Computed values

Compound  Symmetry  Theory  Remark  Magnetic moment per atom [μB per atom]
WPb₂O₅  C2/m  r²SCAN  -  0.00
Bi₂GeTe₄  R3̄m  HSE06+D3  -  0.00
Ba5Nb3O13  P63/m  PBEsol  -  0.00
BiOS  Cmce  r2SCAN+rVV10  -  0.00
monoclinic molybdenum ditelluride  -  vdW-DF3-opt2  -  0.00
Co₄Fe₃Ge  R3̄m  r²SCAN  -  1.99
calcium monocarbide  C2/m  vdW-DF-cx  -  0.00
Gd₄CaO₇  P1̄  r²SCAN  the magnetic order is undecided  0.29
SmRuC2  Cmcm  r²SCAN  4f moments left out; the magnetic order is undecided  0.00
CaAl9HfO15(BO3)  P63/m  r²SCAN  -  0.00
MgZn4O5  P3m1  r2SCANh  -  0.00
Ga₁₆Ir₇Sc₆  Fm3̄m  r²SCAN  -  0.00
titanyl sulfate  Pnma  r2SCAN+rVV10  -  0.00
Lu₂Ba₃O₆  I4/mmm  r2SCANh  -  0.00
Ag2CdSnTe4  I-4  r2SCAN+rVV10  -  0.00
ilmenite-type zinc metatitanate  R3̄  HSE06+D3  -  0.00